Simulation summary

I41/amd ScVO4(110) on Fm-3m PbS(100) by r²SCAN+rVV10 -> work of interfacial separation 0.30 J m⁻², closest atomic contact across the interface 2.79 Å, interface dipole Δ 0.68 eV
cubic CrN (100) covered by tetragonal AlGaAs₂ (100) [zincblende (110)] by r²SCAN+rVV10 -> work of interfacial separation 1.05 J m⁻², closest atomic contact across the interface 1.95 Å, interface dipole Δ 1.11 eV
cubic CdSe (110) covered by cubic InP (110) by r²SCAN+rVV10 -> work of separation (WoS) 1.25 J m⁻², minimum atom–atom separation across the interface 2.53 Å, interface dipole Δ -0.11 eV
tetragonal BiOBr (001) covered by hexagonal BN (0001) by r²SCAN+rVV10 -> work of interfacial separation 0.27 J m⁻², closest atomic contact across the interface 3.31 Å, interface dipole Δ -0.14 eV
tetragonal ZnSnSb₂ (101) covered by tetragonal GdVO₄ (100) by r²SCAN+rVV10 -> work of interfacial separation 0.43 J m⁻², closest atomic contact across the interface 2.04 Å, interface dipole Δ 0.01 eV
trigonal La₂O₃ (0001) covered by trigonal Li₂ZrF₆ (10-10) by r²SCAN+rVV10 -> work of interfacial separation 0.53 J m⁻², closest atomic contact across the interface 1.90 Å, interface dipole Δ -0.12 eV
P63/mmc Mo2GaC(0001) on P-31c Ti3O(0001) by r²SCAN+rVV10 -> work of interfacial separation 5.76 J m⁻², closest atomic contact across the interface 2.77 Å, ΔΦ (film relative to the substrate) 0.16 eV
Os (0001) deposited on NiGe (111) by r²SCAN+rVV10 -> work of separation (WoS) 3.74 J m⁻², effective work of adhesion min(W_sep, 2γ_metal) 3.74 J m⁻², contact angle (CA) 88 °, interfacial spacing d 2.07 Å
tetragonal AlGaAs₂ (100) [zincblende (110)] covered by tetragonal Ga₂AsP (100) [zincblende (110)] by r²SCAN+rVV10 -> work of separation (WoS) 2.03 J m⁻², minimum atom–atom separation across the interface 2.38 Å, interface dipole Δ 0.11 eV
V (110) deposited on V-terminated SrVO₃ (001) by r²SCAN+rVV10 -> work of separation (WoS) 3.87 J m⁻², effective work of adhesion min(W_sep, 2γ_metal) 3.87 J m⁻², contact angle (CA) 71 °, interfacial spacing d 1.39 Å
tetragonal InGaSb₂ (100) [zincblende (110)] covered by monoclinic La₂SiO₅ (010) by r²SCAN+rVV10 -> work of interfacial separation 0.84 J m⁻², closest atomic contact across the interface 2.20 Å, interface dipole Δ -1.72 eV
Cmc21 SrBi2Ta2O9(100) on Fm-3m YN(100) by r²SCAN+rVV10 -> work of interfacial separation 1.60 J m⁻², closest atomic contact across the interface 2.25 Å, interface dipole Δ 0.87 eV